According to r2SCAN+rVV10, amorphous 30.7In₂O₃-39.2ZnO-30.1ZrO₂ (mol%) (remark: a learned potential made the glass) has an isochoric specific heat capacity from harmonic phonons at 100 K of 0.187 J/(g K), an isochoric specific heat capacity from harmonic phonons at 150 K of 0.272 J/(g K), an isochoric specific heat capacity from harmonic phonons at 200 K of 0.336 J/(g K), an isochoric specific heat capacity from harmonic phonons at 250 K of 0.382 J/(g K), an isochoric specific heat capacity from harmonic phonons at 300 K of 0.414 J/(g K) and an isochoric specific heat capacity from harmonic phonons at 400 K of 0.454 J/(g K).

According to HSE, amorphous 63.9SiO₂-18.4La₂O₃-17.7Y₂O₃ (mol%) (remark: a learned potential made the glass) has a calculated E_g including tail states of 5.793 eV.

At the r²SCAN level, amorphous Si80Na15Zn5 oxide (remark: a learned potential made the glass) shows a zero-frequency dielectric constant of 5.031.

According to r2SCAN+rVV10, amorphous Ta70La30 oxide (remark: a learned potential made the glass) has an isochoric specific heat capacity from harmonic phonons at 500 K of 0.349 J/(g K) and an isochoric specific heat capacity from harmonic phonons at 600 K of 0.361 J/(g K).

At the r²SCAN level, amorphous W₇₄P₁₈Pt₈ (remark: a learned potential made the glass) shows a Kubo-Greenwood resistivity at 300 K of 165 μΩ·cm.

According to r2SCAN+rVV10, amorphous Ge₂₈S₄₃Te₂₂Se₇ (remark: a learned potential made the glass) has a density ρ of 3.73 g cm⁻³.

According to r2SCAN+rVV10, amorphous 33.1La₂O₃-24.4Ta₂O₅-42.5GeO₂ (mol%) (remark: a learned potential made the glass; this method failed its lab check; its conductivities tend to be low) has a κ at 300 K in the Allen-Feldman model of 0.633 W m-1 K-1 and a thermal diffusivity κ/(ρc) at 300 K of 0.290 mm²/s.

According to r2SCAN+rVV10, amorphous Ge₃₁Sb₃₁Se₃₈ (remark: a learned potential made the glass; this method failed its lab check; its conductivities tend to be low) has an AF thermal conductivity at 100 K of 0.151 W m-1 K-1, an AF thermal conductivity at 150 K of 0.159 W m-1 K-1, an AF thermal conductivity at 200 K of 0.162 W m-1 K-1, an AF thermal conductivity at 250 K of 0.164 W m-1 K-1, an AF thermal conductivity at 400 K of 0.165 W m-1 K-1 and an AF thermal conductivity at 500 K of 0.166 W m-1 K-1.